DFT results

Q: What does PBEsol give for rutile-type TiO₂ with 2 substitutional Nd on the Ti sublattice and 1 vacancy on the O sublattice per 8-formula-unit cell (lowest-energy configuration found, relaxed to zero stress, space group P1, ideal rutile axes with a ≤ b, single domain at 0 K and constant strain) (remark: the same calculation in r2SCAN+rVV10 missed its lab check; the rutile cell is partly reconstructed; undoped rutile TiO2 comes out much too soft)?
A: The lowest principal value of the static dielectric constant κ is 12.3, the middle eigenvalue of the static dielectric tensor is 31.6 and the static relative permittivity ε_r (maximum principal value) is 33.2.

Task: estimate the LDA result for the perovskite compound SrTiO₃ ((110) film clamped to the lattice of SrIrO3, space group Cc, pseudocubic axes a ≤ b, single domain at 0 K and fixed strain) (remark: the same calculation in r2SCAN+rVV10 missed its lab check; a very soft mode makes the permittivity uncertain normal to the film; the cell is polar, so this may be a frozen ferroelectric's response; omits the quantum motion that keeps real SrTiO3 non-polar).
Answer: lowest principal value of the static dielectric constant κ 293, middle eigenvalue of the static dielectric tensor 437 and static relative permittivity ε_r (maximum principal value) 830

Q: What does LDA give for (La, F) co-doped anatase TiO₂ (2 La_Ti + 2 F_O in 8 f.u.) (most stable configuration found, cell and ions fully relaxed, P1̄ symmetry, ideal anatase axes (a ≤ b), single-domain response at fixed strain, T = 0 K) (remark: the same calculation in r2SCAN+rVV10 missed its lab check; the anatase cell is partly reconstructed)?
A: The lowest principal value of the static dielectric constant κ is 20.1, the middle eigenvalue of the static dielectric tensor is 38.3 and the static relative permittivity ε_r (maximum principal value) is 55.9.

Task: estimate the LDA result for Ce-alloyed anatase TiO₂ with 1 Ce on the Ti sublattice per 16 formula units (stress-free, space group C2, the ideal anatase cell's axes a ≤ b, single domain at 0 K and fixed strain) (remark: the same calculation in r2SCAN+rVV10 missed its lab check; a very soft mode makes the permittivity uncertain along one axis).
Answer: lowest principal value of the static dielectric constant κ 28.5, middle eigenvalue of the static dielectric tensor 95.9 and static relative permittivity ε_r (maximum principal value) 96.5

Q: What does r2SCAN+rVV10 with PBEsol's Born charges and ε∞ give for (K, Ta) co-doped Ruddlesden-Popper Sr₃Ti₂O₇ (1 K on Sr sites and 1 Ta on Ti sites per 2 formula units) (lowest arrangement found, stress-free, space group Amm2, the ideal Ruddlesden-Popper cell's axes a ≤ b, single domain at 0 K and fixed strain) (remark: this method missed its lab check; the cell is polar, so this may be a frozen ferroelectric's response)?
A: The lowest principal value of the static dielectric constant κ is 21.0, the middle eigenvalue of the static dielectric tensor is 120 and the static relative permittivity ε_r (maximum principal value) is 128.

Q: What does LDA give for Hf-alloyed anatase TiO₂ with 3 Hf on the Ti sublattice per 8 formula units (single stress-free SQS cell, P2, axes as in undistorted anatase, a ≤ b, mechanically clamped monodomain at 0 K) (remark: the same calculation in r2SCAN+rVV10 missed its lab check)?
A: The lowest principal value of the static dielectric constant κ is 20.7, the middle eigenvalue of the static dielectric tensor is 66.9 and the static relative permittivity ε_r (maximum principal value) is 77.8.

Q: What does PBEsol give for rutile-phase TiO₂ containing 1 Mg and 2 Ta in place of Ti atoms per 16 formula units (lowest-energy config. found, zero-stress cell, s.g. Cm, ideal-rutile axes a ≤ b, monodomain, const. strain, 0 K) (remark: the same calculation in r2SCAN+rVV10 missed its lab check; the rutile cell can't hold a distortion that may lower it; functionals disagree on how polar it is; the cell is polar, so this may be a frozen ferroelectric's response; undoped rutile TiO2 comes out much too soft)?
A: The lowest principal value of the static dielectric constant κ is 162, the middle eigenvalue of the static dielectric tensor is 202 and the static relative permittivity ε_r (maximum principal value) is 238.

Task: estimate the r2SCAN+rVV10 with PBEsol's Born charges and ε∞ result for Zr-doped rutile TiO₂ (1 Zr replacing Ti in 8 formula units) (coherent epitaxial (101) film on RuO₂ substrate, space group P1̄, parent rutile axes, single-domain state at 0 K, strain held fixed) (remark: this method missed its lab check; a very soft mode makes the permittivity uncertain normal to the film; functionals disagree on whether it's polar; for one orientation of the dopants; undoped rutile TiO2 comes out much too soft).
Answer: lowest principal value of the static dielectric constant κ 122, middle eigenvalue of the static dielectric tensor 139 and static relative permittivity ε_r (maximum principal value) 417

Q: What does PBEsol give for perovskite-type BaTiO₃ in which tin replaces 1 of the titanium atoms in 8 formula units (SG R3m, relaxed to stress = 0, a_pc ≤ b_pc ≤ c_pc, 1 domain, 0 K, const. strain) (remark: the same calculation in r2SCAN+rVV10 missed its lab check; the cell is polar, so this may be a frozen ferroelectric's response)?
A: The lowest principal value of the static dielectric constant κ is 31.3, the middle eigenvalue of the static dielectric tensor is 50.3 and the static relative permittivity ε_r (maximum principal value) is 50.3.

Task: estimate the r2SCAN+rVV10 with PBEsol's Born charges and ε∞ result for perovskite CaTiO₃:Al,Ta (1 Al_Ti + 1 Ta_Ti per 8 f.u.) (lowest arrangement found, stress-free, space group P-1, pseudocubic axes a ≤ b ≤ c, single domain at 0 K and fixed strain) (remark: this method missed its lab check; functionals disagree over twofold along one direction; r2SCAN+rVV10 overestimates undoped CaTiO3's permittivity).
Answer: lowest principal value of the static dielectric constant κ 123, middle eigenvalue of the static dielectric tensor 167 and static relative permittivity ε_r (maximum principal value) 208

Q: What does r2SCAN+rVV10 with PBEsol's Born charges and ε∞ give for Hf-doped rutile TiO₂ (1 Hf replacing Ti in 8 formula units) (film orientation: (110), biaxial strain: -2%, SG: C2/m, axes: ideal rutile cell, a ≤ b, T: 0 K, single domain, constant strain) (remark: this method missed its lab check; for one orientation of the dopants; undoped rutile TiO2 comes out much too soft)?
A: The lowest principal value of the static dielectric constant κ is 76.4, the middle eigenvalue of the static dielectric tensor is 94.8 and the static relative permittivity ε_r (maximum principal value) is 168.

Task: estimate the r2SCAN+rVV10 with PBEsol's Born charges and ε∞ result for rutile TiO2 with 1 Al for Ti and 1 F for O in 8 formula units (lowest arrangement found, (001) film at 0% biaxial strain, space group Cm, the ideal rutile cell's axes a ≤ b, single domain at 0 K and fixed strain) (remark: this method missed its lab check; undoped rutile TiO2 comes out much too soft).
Answer: lowest principal value of the static dielectric constant κ 70.9, middle eigenvalue of the static dielectric tensor 79.6 and static relative permittivity ε_r (maximum principal value) 121

Q: What does r2SCAN+rVV10 with PBEsol's Born charges and ε∞ give for rutile-phase TiO₂ containing 1 N and 1 F in place of O atoms per 16 formula units (lowest arrangement found, stress-free, space group Fmm2, the ideal rutile cell's axes a ≤ b, single domain at 0 K and fixed strain) (remark: this method missed its lab check; functionals disagree over twofold along one direction; functionals disagree on how polar it is; the cell is polar, so this may be a frozen ferroelectric's response; undoped rutile TiO2 comes out much too soft)?
A: The lowest principal value of the static dielectric constant κ is 163, the middle eigenvalue of the static dielectric tensor is 431 and the static relative permittivity ε_r (maximum principal value) is 1240.

Q: What does PBEsol give for anatase TiO2 with 2 Er for Ti and 1 O vacancy in 8 formula units (lowest arrangement found, stress-free, space group P1, the ideal anatase cell's axes a ≤ b, single domain at 0 K and fixed strain) (remark: the same calculation in r2SCAN+rVV10 missed its lab check; the anatase cell is probably only metastable; the anatase cell is partly reconstructed)?
A: The lowest principal value of the static dielectric constant κ is 16.0, the middle eigenvalue of the static dielectric tensor is 21.3 and the static relative permittivity ε_r (maximum principal value) is 27.1.

Q: What does r2SCAN+rVV10 with PBEsol's Born charges and ε∞ give for (La, Al) co-substituted perovskite CaTiO₃ (2 La on Ca sites and 2 Al on Ti sites per 8 formula units) (monodomain at 0 K and constant strain, one unstressed quasi-random configuration, SG P1, pseudocubic lattice parameters a ≤ b ≤ c) (remark: this method missed its lab check; the perovskite cell's tilts and polarity may come from its cation order; the cell is polar, so this may be a frozen ferroelectric's response; r2SCAN+rVV10 overestimates undoped CaTiO3's permittivity)?
A: The lowest principal value of the static dielectric constant κ is 76.3, the middle eigenvalue of the static dielectric tensor is 82.6 and the static relative permittivity ε_r (maximum principal value) is 103.

Task: estimate the LDA result for rutile TiO2 with 1 Pb for Ti and 2 F for O in 8 formula units (lowest arrangement found, stress-free, space group Imm2, the ideal rutile cell's axes a ≤ b, single domain at 0 K and fixed strain) (remark: the same calculation in r2SCAN+rVV10 missed its lab check; undoped rutile TiO2 comes out much too soft).
Answer: lowest principal value of the static dielectric constant κ 14.6, middle eigenvalue of the static dielectric tensor 32.1 and static relative permittivity ε_r (maximum principal value) 48.9